Computed values

Zn8SeTe7 [Pmm2] was studied in LDA, where its cell volume per atom equals 27.2 A^3/atom.

Within SevenNet-0 (machine-learned potential), Al2SSe2 [I41md, No. 109] is found to have a VRH shear modulus G of 11.69 GPa, a Young's modulus E in the Hill approximation of 30.36 GPa, a second-order elastic constant C11 of 58.97 GPa, a second-order elastic constant C12 of 13.47 GPa, a second-order elastic constant C13 of 10.37 GPa and a second-order elastic constant C33 of 42.71 GPa.

GdYO4 [Cm, No. 8] was studied in HSE06, where its calculated VBM–CBM gap equals 5.56 eV.

YIr2In [P63/mmc, No. 194] (on the lattice of YNi2In) was studied in LDA, where its density of electronic states g(E) within roughly 0.2 eV on either side of the Fermi level equals 1.121 states/eV per atom.

Within r2SCAN, Pd7Al3 [C2/m, No. 12] (-2.4% biaxial strain in the (010) plane, other dimensions held) is found to have a density of electronic states g(E) within roughly 0.2 eV on either side of the Fermi level of 0.281 states/eV per atom, an E_strained − E_unstrained of 20.96 meV/atom and an average in-plane stress (tensile positive) of -10.33 GPa.

Ga2Se2Te [I41md, No. 109] (-1% biaxial strain in the (100) plane) was studied in HSE06, where its calculated VBM–CBM gap equals 2.58 eV.

Within HISS, Sc4TiCd5 [P4/mmm, No. 123] (+0.5% biaxial strain in the (110) plane) is found to have a net magnetic moment μ of 0.14 Bohr magnetons per atom.

Within MACE-MPA-0 (machine-learned potential), Zr2TiWSi4 [Pm, No. 6] is found to have a frequency of the lowest Γ-point optical mode (negative values denote imaginary frequencies) of 93.93 1/cm.

Within r²SCAN+rVV10, PdCrSe4 [P2/m, No. 10] is found to have a net magnetic moment μ of 0.44 Bohr magnetons per atom.

Within PBEsol, FePt6Cd [P4/mmm, No. 123] is found to have a density of electronic states g(E) within roughly 0.2 eV on either side of the Fermi level of 0.773 states/eV per atom, a near-E_F spin polarization of -3.22 %, a maximum local spin moment of 3.176 μ_B and an orbital magnetic moment of the most magnetic element of 0.037 μ_B.

Within PBEsol, Fe2Ni [Immm, No. 71] is found to have a longest Ni–neighbour distance in the first coordination sphere of 2.613 Å.

Au2CoSn [F-43m] was studied in MACE-MPA-0 (machine-learned potential) (remark: without LO-TO splitting), where its maximum zone-center phonon frequency (no LO-TO splitting) equals 136 1/cm.

Within QSGW, CoCl3 [R-3] is found to have a strong optical absorption onset E_onset at 10 μm⁻¹ of 5.010 eV, a reflectance (589 nm) of 12.80 %, an index of refraction at 589 nm of 2.115, an absorption index k at 589 nm of 0.000, an index of refraction at 193 nm of 2.825 and an absorption index k at 193 nm of 1.384.

Within PET-OMat-S (machine-learned potential), Hf4Fe3Co [Pmmm, No. 47] is found to have a ΔE_f of -0.35 eV atom⁻¹.

Within rVV10, C18H12Br4 [P-1, No. 2] (at 8 GPa) (remark: without LO-TO splitting) is found to have a maximum zone-center phonon frequency (no LO-TO splitting) of 3188 1/cm.

Within N12, Ba2NbSnO6 [P4/mmm] is found to have a ΔE_f of -2.49 eV atom⁻¹.

Within HSE12, Nb2As2P [Cm, No. 8] (on the lattice of Mo2As2P) is found to have a calculated VBM–CBM gap of 0.00 eV.

spinel ZnTi2O4 (-1% biaxial strain in the (111) plane) was studied in r2SCAN, where its cell volume per atom equals 10.7 A^3/atom.

Mn3N2 [I4/mmm] (+3% uniaxial strain along [001]) was studied in PBEsol (remark: not the ground state), where its net magnetic moment μ equals 1.33 Bohr magnetons per atom.

Within PBEsol, SrLi2Y3S6 [C2/m, No. 12] (remark: without LO-TO splitting) is found to have a maximum zone-center phonon frequency (no LO-TO splitting) of 307 1/cm.

Cs2MnF6 [P-3m1] (+1% biaxial strain in the (0001) plane) was studied in PBEsol, where its strain perpendicular to the (0001) plane equals -0.910 %.

Within r2SCAN, GePbC2 [P3m1, No. 156] is found to have a density of electronic states g(E) within roughly 0.4 eV on either side of the Fermi level of 0.113 states/eV per atom.

Within r²SCAN+rVV10, Ni4ZnGaN2 [P-6m2, No. 187] is found to have a ΔE_f of 0.11 eV atom⁻¹.

L21 MnFe2Si (+2% biaxial strain in the (001) plane) was studied in LDA, where its orbital magnetic moment of the most magnetic element equals 0.020 μ_B, its E_strained − E_unstrained equals 3.286 meV/atom and its average in-plane stress (tensile positive) equals 4.332 GPa.